When a Na substitutional on Cr in cubic Laves phase Cr2Nb (1 of 16 replaced) is calculated with HSE, the mean density of states in a window of roughly ±0.4 eV centred on E_F is 0.502 states/eV per atom.